DFT results

CdHgSSe (R3m) (-2% biaxial strain in the (0001) plane) was studied in revPBE, where its strain energy per atom equals 6.221 meV/atom and its average in-plane normal stress (+ tensile, − compressive) equals -1.801 GPa. MnTe (Cmcm) (ε_[010] = -1%, uniaxial) was studied in MACE-MPA-0 (machine-learned potential) (remark: doubtful: it relaxed to a cell whose proportions differ from the given one's by over 8%), where its strain energy per atom equals 0.337 meV/atom and its uniaxial stress (tension positive) equals -0.450 GPa. Within rigid-ion Morse (force field), CaLi₂O₄Si (P3₁21) (uniaxially strained by +2.4% along [0001], zero transverse strain) is found to have a strain energy per atom of 3.652 meV/atom and a uniaxial stress (tension positive) of 4.319 GPa. Co₆MnPt (P4/mmm) (ε_[110] = +2%, uniaxial) was studied in PET-OMat-S (machine-learned potential), where its strain energy per atom equals 2.946 meV/atom and its uniaxial stress (tension positive) equals 3.871 GPa.